Calculated properties

Task: estimate the r2SCAN+rVV10 result for a free-standing α-Ga2O3(10-10) thin film (corundum, R-3c, 7 cation layers) (indices based on a 5.0 × 5.0 × 13.4 Å unit cell, bare surfaces) (remark: not checked against measurements).
Answer: surface stress along the 4.99 Å cell edge (tensile positive) 1.62 N/m, surface stress ⊥ 4.99 Å cell edge (+ tensile, − compressive) 1.34 N/m and magnitude of the surface shear stress along the 4.99 Å cell edge 0.00 N/m